| crystal | system | method | remark | result |
|---|---|---|---|---|
| the gas-phase protolysis MoHF5 + H2 → MoH2F4 + HF | - | ωB97X-D3(BJ) | a species has a lower, rearranged form | Δ_rS(298 K, 1 bar) 27.0 J/(mol K); zero-point vibrational energy contribution to the heat of reaction 9.3 kJ mol⁻¹ |
| homogeneous gas reaction in which RuF5 and Al(CH3)2Cl swap ligands to yield RuClF4 and Al(CH3)2F | - | ωB97X-D3(BJ) | - | Δ_rS(298 K, 1 bar) -0.1 J/(mol K); zero-point vibrational energy contribution to the heat of reaction -0.3 kJ mol⁻¹ |
| gas-phase ligand exchange Cu(P(CH3)3)(acac) + Zn(C2H5)2 → Cu(P(CH3)3)(C2H5) + Zn(C2H5)(acac) | acac: acetylacetonate | ωB97X-D3(BJ) | - | Δ_rS(298 K, 1 bar) 3.7 J/(mol K); zero-point vibrational energy contribution to the heat of reaction -0.1 kJ mol⁻¹ |
| Rh(CH2CHCH2)(CO)2 + CH3OH → Rh(CH3O)(CO)2 + CH3CHCH2 (gas-phase protonolysis) | - | ωB97X-D3(BJ) | - | Δ_rS(298 K, 1 bar) 31.0 J/(mol K) |
| gas-phase reaction ZrBr4 + NH3 → ZrBr3(NH2) + HBr | - | PBE0-D3(BJ) | not checked against measurements | ΔS_rxn at 298 K and 1 bar 31 J/(mol K) |
| the gas-phase protolysis Ni(EtCp)2 + N2H4 → Ni(NH2NH)(EtCp) + EtCpH | EtCpH: 1-ethylcyclopentadiene | ωB97X-D3(BJ) | - | Δ_rS(298 K, 1 bar) 6.3 J/(mol K); zero-point vibrational energy contribution to the heat of reaction 0.9 kJ mol⁻¹ |
| homogeneous gas reaction in which TaH2F3 and SiH4 swap ligands to yield TaH3F2 and SiH3F | - | ωB97X-D3(BJ) | - | Δ_rS(298 K, 1 bar) 14.9 J/(mol K); zero-point vibrational energy contribution to the heat of reaction 1.0 kJ mol⁻¹ |
| gas-phase silylation Sc(acac)3 + SiH4 → Sc(SiH3)(acac)2 + Hacac | Hacac: acetylacetone (enol), acac: acetylacetonate | ωB97X-D3(BJ) | - | Δ_rS(298 K, 1 bar) 66.0 J/(mol K); zero-point vibrational energy contribution to the heat of reaction 6.8 kJ mol⁻¹ |